First-principles data

Formula & Space group & System & Functional & Remark & Result \\
\hline
orthorhombic Hf3MoC3N & Amm2 & - & PBEsol+DMFT & - & maximum long-time d-shell magnetic moment in the paramagnetic phase 0.150 Bohr magnetons; highest instantaneous on-site magnetic moment of the d electrons 1.744 Bohr magnetons; quasiparticle mass enhancement 1/Z 1.087 \\
hexagonal SrAu2In & P63/mmc & - & PBEsol & - & bulk modulus K 60 GPa \\
rhombohedral BiSb2Te4 & R-3m & two-dimensional structure, 1 layer & PET-OMat-S (machine-learned potential) & doubtful: it includes the strain energy of another functional's geometry & formation energy -0.09 eV atom⁻¹ \\
BaCu2Si & R-3m & - & vdW-DF-cx & - & DOS within ~0.4 eV of EF 0.441 states/eV per atom \\
Hf2ZrCoCu2Al3 & Amm2 & (010) surface, 5.6 Å film & PBEsol & - & work function 3.53 eV \\
BaNi3Zn2 & P6/mmm & neutral Ne interstitial, 36-atom cell, from the pure elements & MS-PBEl & doubtful: it includes the strain energy of another functional's geometry & defect formation enthalpy ΔHf 2.47 eV \\
Cs2PoI6 & Fm-3m & (111) surface, 20.3 Å film & TM & - & electron affinity 4.05 eV \\
rhombohedral ScInGaAlO6 & R3 & - & HSE06 & - & CBM effective mass 0.36 m_e \\
D024 TiPd3 & P63/mmc & Li substituting for Pd (site 2 of 2), 1 in 36 & r2SCAN & - & energy of substitution 0.74 eV \\
Pt3Zn2 & P4/mmm & (110) surface, 4.0 Å film & PBEsol & - & DOS within ~0.2 eV of EF 0.602 states/eV per atom \\
rhombohedral As3SeS2Cl3 & R3 & - & rVV10 & - & cell volume per atom 23.6 Å³/atom \\
triclinic ZnAs2F12 & P-1 & two-dimensional structure, 2 layers & SCAN+rVV10 & - & ionization potential 11.27 eV \\
trigonal Mo4S7Te & P3m1 & In at the Mo position (site 4 of 4), 1 in 12 & MACE-MPA-0+D3(BJ) (machine-learned potential) & - & energy of substitution 3.32 eV \\
trigonal CaMn2Sb2 & P-3m1 & (11-20)-oriented surface, 8.3 Å film & LDA & not the ground state & net magnetization 1.39 μB per atom \\
stibnite Sb2S3 & Pnma & sheet, 1 layer & r2SCAN+D3(BJ) & - & formation energy -0.25 eV atom⁻¹ \\
monoclinic Ag9Cu3Sn4 & Pm & Pb at the Sn position (site 4 of 4), 1 in 8 & optB88-vdW & doubtful: it includes the strain energy of another functional's geometry & energy of substitution 0.32 eV \\